[r2SCAN+rVV10] ClF3(ads) on clean Mo(110), coverage 0.89 per nm², reacted: split into Cl (on Mo) and 3 × F (on Mo), 3 Cl-F bonds opened (remark: this method missed its lab check): energy of reactive adsorption from the gas phase, negative for exothermic adsorption = -13.94 eV
[PBEsol] wurtzite-type AlN with antimony substituted on 4.17% of the cation sites, stress-free, one quasi-random Al46Sb2N48 cell, single domain (remark: the same calculation in r2SCAN+rVV10 missed its lab check): d33 = 4.6 pm/V, d31 = -2.0 pm/V, d15 = -2.3 pm/V, effective piezoelectric coefficient d33,f of a clamped film along c = 3.35 pm/V
[ωB97M-V//ωB97X-D3(BJ)] gas-phase dissociative ionization e⁻ + Mo(iPr)Cl5 → Mo(iPr)Cl4 + Cl⁺ + 2 e⁻ (remark: not checked against measurements): thermochemical threshold at 0 K = 14.35 eV
[r2SCAN+rVV10] amorphous sp²-bonded BN, reaction B-N + NH3 → B-NH2 + H-N of one molecule with one B-N bond, at one 1.47 Å bond picked as typical, with the attacked B bonded to 3 N, and the leaving N to 3 B at angles of 110° and 122° to the bond (remark: this method missed its lab check on reaction energies; the glass is a bond-switching model; other bonds change too; the attacked bond doesn't fully break): reaction energy ΔE referenced to the isolated molecule and the bare glass, negative if favorable = 0.50 eV